geikielite (MgTiO3) in R-3, no. 148 | r²SCAN | magnetic moment per atom: 0.00 Bohr magnetons per atom
ReGaSi in P4/nmm, no. 129 | HSE06 | calculated bandgap energy: 0.71 eV
CoSc(BO3)2 in R-3, no. 148 | r²SCAN | bulk modulus K: 205 GPa
Bi2Se2S in Pnma, no. 62 | AMSET without the carriers' screening of phonons (r²SCAN's bands fitted to HSE06's, with spin-orbit coupling) | electron mobility at 600 K (AMSET): 22 cm²/Vs | peak n-type thermoelectric power factor S²σ at 600 K from AMSET: 4.8 μW/(cm K²) | AMSET thermopower at n = 10¹⁹ cm⁻³ and T = 600 K: -302 μV/K | peak n-type ZT at 600 K with an assumed lattice thermal conductivity: 0.25 | AMSET electron mobility along the second-best axis at 600 K: 20 cm²/Vs | electron POP scattering rate at 600 K (undoped crystal): 176.1 per ps
CaIn2P2 in P63/mmc, no. 194 | G0W0 with spin-orbit coupling | calculated bandgap energy: 1.31 eV
DyHf3Ir2 in Pmc21 | r²SCAN | intermediate-to-maximum principal plasma frequency ratio: 0.76 | solar-weighted absorptance of a planar surface: 50 % | visible light transmittance of a film 10 nm thick: 26 % | plasmonic figure of merit −ε′/ε″ at 800 nm: 0.00 | optical reflectivity at a wavelength of 800 nm: 47 % | 800 nm reflectivity contrast between light polarizations: 5 points
PdPt2P6 in P21/c, no. 14 | HSE06 | calculated smallest direct band-gap energy E_g,dir: 1.26 eV
LaFeC in P42/mmc | r²SCAN | maximum magnetic moment on an individual atom: 2.14 Bohr magnetons | μ_0M: 0.00 T | absolute value of the spin polarization at E_F: 0.00 % | FM stabilisation energy against the most favourable competing order: -159 meV per magnetic atom